Simulation summary

Within r2SCAN-D4//ωB97X-D3(BJ), the gas-phase dissociative ionization e⁻ + GeMeCl2 → GeMeCl⁺ + Cl + 2 e⁻ (remark: not checked against measurements) is found to have a thermodynamic threshold (T = 0 K) of 11.46 eV.
Within B2GP-PLYP-D3(BJ)//ωB97X-D3(BJ), the electron-induced loss of a singly charged fluorine cation from gas-phase PdF$_{4}$ leaving neutral PdF$_{3}$ and 2 free electrons (remark: not checked against measurements) is found to have a thermodynamic threshold (T = 0 K) of 18.99 eV.
Within PBE0-D3(BJ)//ωB97X-D3(BJ), the gas-phase dissociative ionization e⁻ + PH2(NHtBu) → PH2⁺ + NHtBu + 2 e⁻ (remark: not checked against measurements) is found to have a thermodynamic threshold (T = 0 K) of 12.94 eV.
Within ωB97M-V//ωB97X-D3(BJ), e + InH$_{3}$(pyridine) → InH$_{2}$(pyridine) + H⁻ (dissociative attachment, gas phase) (py: pyridine) (remark: not checked against measurements) is found to have a thermodynamic threshold (T = 0 K) of 2.41 eV.
Within PBE0-D3(BJ)//ωB97X-D3(BJ), the gas-phase dissociative ionization e⁻ + SiHEt → SiH⁺ + C2H5 + 2 e⁻ (remark: not checked against measurements) is found to have a thermodynamic threshold (T = 0 K) of 10.96 eV.
Within PBE0-D3(BJ)//ωB97X-D3(BJ), the gas-phase dissociative electron attachment e⁻ + Co(CO)(NO)(OH2) → Co(NO)(OH2)⁻ (as loosely held pieces) + CO (remark: not checked against measurements) is found to have a thermodynamic threshold (T = 0 K) of 0.90 eV.
the gas-phase ion-pair formation e⁻ + GeMe(NH2) → GeMe⁺ + NH2⁻ + e⁻ was studied in CCSD(T)//ωB97X-D3(BJ) (remark: not checked against measurements), where its thermodynamic threshold (T = 0 K) equals 10.09 eV.
F-atom loss on electron ionization of gaseous HfF$_{3}$(OH) (products: HfF$_{2}$(OH)⁺ + F + 2 e⁻) was studied in r2SCAN-D4//ωB97X-D3(BJ) (remark: not checked against measurements), where its thermodynamic threshold (T = 0 K) equals 14.37 eV.